Simulation summary

EAM (force field) gives TiCu2 [P6_3/mmc, #194] an elastic stiffness c44 of 38.53 GPa, a Poisson's ratio from the Hill-averaged bulk and shear moduli of 0.327, a longitudinal sound speed in the polycrystalline material of 5.159 km s⁻¹, a polycrystalline transverse sound velocity of 2.616 km s⁻¹ and an elastic-constant Debye temperature TD of 366.5 K.

r2SCAN-L gives Br substituting for Te in Zr7Te [Fm-3m] (1 in 4) an average DOS within approximately ±0.4 eV of the Fermi level of 1.233 states/eV per atom.

DFT (r2SCAN) gives SrPtCuAs2 [P4/nmm, #129] an a-axis lattice constant of 4.396 angstrom and a c-axis length of 10.10 angstrom.

DFT (r2SCAN) predicts that Be2CuGaS4 [I-42m, #121] has an elastic stiffness c44 of 67.19 GPa, a Poisson's ratio from the Hill-averaged bulk and shear moduli of 0.270, a longitudinal sound speed in the polycrystalline material of 6.785 km s⁻¹, a polycrystalline transverse sound velocity of 3.811 km s⁻¹ and an elastic-constant Debye temperature TD of 495.1 K.

MS0 predicts that the YRuSn2(001) surface [Cmcm, #63] (14.7 Å film) has an electron work function of 4.04 eV.

DFT (r2SCAN) predicts that a neutral Nb vacancy in Nb2W3Mo2 [R-3m] (28-atom cell) has an average DOS within approximately ±0.4 eV of the Fermi level of 0.548 states/eV per atom.

DFT (LDA) gives the SnGeO4(001) surface [Pmmm, #47] (9.8 Å film) a VBM depth below vacuum of 6.90 eV.

DFT-PBEsol predicts that Cd11InHg4Zn8S24 [P3m1, #156] (remark: doubtful: the moment doesn't fit the electron count, so bands are partly filled on this k-mesh) has a largest on-site spin moment of 0.069 μB.

hybrid DFT (HSE06) gives the CuGaSTe(010) surface [Cc, #9] (4.0 Å film) a computed minimum direct band gap of 2.892 eV.

hybrid DFT (HSE06) predicts that the (100) surface of MgCe2Cu2 [P4/mbm] (3.9 Å film) (remark: doubtful: it includes the strain energy of another functional's geometry) has an E_surf of 1.03 J/m^2.

DFT (r2SCAN) predicts that the Hf2Ni2GaBi(010) surface [I-42d, #122] (8.5 Å film) (remark: doubtful: the gap is so narrow that the bands may be crossed or inverted) has a computed minimum direct band gap of 0.066 eV.

DFT (r2SCAN) gives Y3Ge2Si2 [C2/m] an a-axis lattice constant of 10.64 angstrom, a b lattice parameter of 4.151 angstrom, a c-axis length of 7.448 angstrom, a D_calc of 5.229 g/cm3, a mean nearest-neighbor separation of 2.643 angstrom and a β (conventional cell) of 115.3 degrees.